Calculated properties

LiRuO3 [C2/m], neutral Ru-on-Li antisite, 30-atom cell
functional: optB88-vdW
DOS near EF (about ±0.4 eV): 0.533 states/eV per atom

Co1 Pd1 Si1 [No. 129]
functional: PET-OMat-S (machine-learned potential)
shear modulus (VRH average): 60.43 GPa
VRH-averaged elastic modulus E: 162.8 GPa
single-crystal elastic constant C11: 228.0 GPa
single-crystal elastic constant C12: 127.3 GPa
single-crystal elastic constant C13: 157.6 GPa
single-crystal elastic constant C33: 284.8 GPa

zeta-V4C3 (10-11) surface, slab thickness = 5.0 Å
functional: r²SCAN
DOS near EF (about ±0.2 eV): 0.554 states/eV per atom

ordered ZnSi0.25Ge0.75O3 [No. 146]
functional: LC-ωPBE
calculated band-gap energy: 9.85 eV

Ge1 Rh2 Ti1 [No. 139]
functional: GGA-PBEsol
incompressibility: 227 GPa

Mg1 Mn1 Sc2 [No. 123], neutral antisite Sc on the Mg sublattice (ScMg), 32 atoms per supercell
functional: GGA-PBEsol
average outward breathing displacement of the defect's nearest neighbours: 0.007 angstrom
maximum host-atom displacement: 0.076 angstrom

ordered Mg2TiSi0.5Ge0.5N4 [No. 6]
functional: HSE
E_form: -1.16 eV/atom

TaNb2Mo3 [Amm2], (010) surface, 4.8 Å film
functional: r2SCAN+SOC
work function: 3.71 eV

ordered TiCuAl5.5Ga0.5 [No. 1], near pair
functional: HISS
DOS near EF (about ±0.4 eV): 0.226 states/eV per atom

Au4 Cu5 Zn1 (100) surface [No. 12], slab thickness = 13.4 Å
functional: HSEsol
remark: doubtful
DOS near EF (about ±0.2 eV): 0.238 states/eV per atom

Rh4 Sc4 Y5 (101) surface [No. 87], slab thickness = 3.9 Å
functional: HSE
remark: doubtful: it includes the strain energy of another functional's geometry
E_surf: 1.06 J/m^2

C2 Hf3 N3 Zr2 [No. 8], neutral antisite N on the C sublattice (NC) (next to 6 Hf), 30 atoms per supercell
functional: HSE
DOS near EF (about ±0.4 eV): 0.210 states/eV per atom